Simulation summary

An In atom (neighbours O at 2.10, 2.15, 2.21 and 2.58 Å; nearest metal Ga at 2.98 Å; 3.49 Å from the defect) with the most spin in its sphere at an O vacancy holding one H (charge 0; as H on metal; the missing O was bonded to 3 Ga and 1 Zn; nearest metals Ga at 1.7 Å, Ga at 1.9 Å, Ga at 2.5 Å, Zn at 2.7 Å and Ga at 3.6 Å) in amorphous phase of In-Ga-Zn-O with 1:4:1 cation stoichiometry was studied in LAK on r²SCAN geometries (remark: not checked against measurements; a learned potential made the glass; it may ionize in a larger cell; the isotropic part lacks core polarization; this form is never the stable one in HSE06), where its isotropic ¹¹⁵In hyperfine coupling equals 6588 MHz, its principal ¹¹⁵In hyperfine value (smallest in size) equals 6509 MHz, its principal ¹¹⁵In hyperfine value (middle in size) equals 6517 MHz and its principal ¹¹⁵In hyperfine value (largest in size) equals 6738 MHz.
Within DFT-r2SCAN, an In atom (neighbours O at 2.04, 2.06, 2.13, 2.19 and 2.20 Å; nearest metal Ga at 2.85 Å; 7.24 Å from the defect) at an O vacancy holding one H (charge 0; as H on metal; the missing O was bonded to 1 In, 1 Ga and 2 Zn; nearest metals Zn at 2.0 Å, Zn at 2.0 Å, Ga at 2.5 Å, In at 2.6 Å and Ga at 3.3 Å) in amorphous InGaZnO4 (remark: not checked against measurements; a learned potential made the glass; this method's Ga and In couplings were 30 to 70% too small in two measured radicals; the isotropic part lacks core polarization; this form is never the stable one in HSE06) is found to have an isotropic ¹¹⁵In hyperfine coupling of 66.9 MHz, a principal ¹¹⁵In hyperfine value (smallest in size) of 65.5 MHz, a principal ¹¹⁵In hyperfine value (middle in size) of 66.1 MHz and a principal ¹¹⁵In hyperfine value (largest in size) of 69.0 MHz.